* SrYRh2 intermetallic [P4/mmm, no. 123]: r2SCAN volume 21.5 Å³/atom
* Pd2NiGa intermetallic [Fm-3m, no. 225]: r2SCAN occupation n_4p per Ga atom 2.2, occupied Ga 4p band center relative to the Fermi level -4.04 eV
* yttrium scandium silicide (Y2ScSi2) [Immm, no. 71]: r2SCAN volume 22.5 Å³/atom
* C4H4BaO6 [P212121, no. 19]: r2SCAN+rVV10 shifted to the HSE06 gap threshold energy for direct absorption of 1 per micrometer 6.47 eV, calculated onset–gap separation (E_onset − E_gap) 0.05 eV, threshold energy for direct absorption of 10 per micrometer 7.35 eV, coefficient of direct absorption for 589 nm light 0.00 per μm, ideal solar cell efficiency for a 0.5 μm thick absorber with direct absorption only 0.0 %
* Sc4Zr intermetallic [I4/m, no. 87]: r2SCAN zz component of the Sc electric-field-gradient tensor in its principal axis system 0.95 ×10²¹ V/m², electric field gradient asymmetry η at the scandium nucleus 0.91, Sc quadrupolar coupling constant C_Q (absolute value) 5.03 MHz, highest-frequency Sc NQR line 0.983 MHz, zz component of the Zr electric-field-gradient tensor in its principal axis system 1.29 ×10²¹ V/m², electric field gradient asymmetry η at the zirconium nucleus 0.00
* Y3Rh2AgIn3 intermetallic [P-62m, no. 189]: r2SCAN formation enthalpy -0.72 eV per atom
* BaAg2Al5 [Immm]: r2SCAN closest Ag–Al contact distance 2.51 Å, closest Ba–Ag contact distance 3.40 Å
* potassium bismuth protactinium oxide (K3Bi2PaO9) [P-3m1, no. 164]: HSE06 calculated minimum direct band gap 1.24 eV, bandgap calculated with spin–orbit coupling (SOC) 1.00 eV, calculated spin-orbit-corrected direct band-gap energy 1.00 eV